Calculations on In4NiPd2 (space group R-3m, rhombohedral) with DFT-r2SCAN yield a volume of 20.2 Å³/atom.